First-principles data

(010)-oriented monoclinic ZrO2 surface, 10.4 Å film; DFT-LDA; surface formation energy 2.77 J/m^2; vs expt.: ZrO2 (monoclinic, P21/c): mean surface energy = 1.9 J/m² (surface enthalpy, derived from calorimetric data)
(100)-oriented orthorhombic TiPdSi2 surface (space group Pmn21), 5.9 Å film; optB88-vdW (remark: doubtful: it includes the strain energy of another functional's geometry); surface formation energy 1.27 J/m^2
(11-20)-oriented hexagonal MnCo surface (space group P-6m2), 8.5 Å film; MEAM (force field); surface formation energy 1.79 J/m^2
(100)-oriented monoclinic WMoSi4 surface (space group C2/m), 15.6 Å film; DFT-LDA; surface formation energy 2.76 J/m^2